{"compound": "Si2GeSn(11-20) surface", "space_group": "R3m", "system": "10.3 Å film, hydrogen-capped", "method": "HSE", "calculated smallest direct gap [eV]": 1.642}